First-principles data

cubic BaTiO3 [Pm-3m], at 4 GPa, started as I4/mcm by rigid-ion Morse (force field) -> bulk modulus B0 181 GPa; vs measured: BaTiO3 (cubic perovskite, Pm-3m) at ambient pressure: bulk modulus = 200 GPa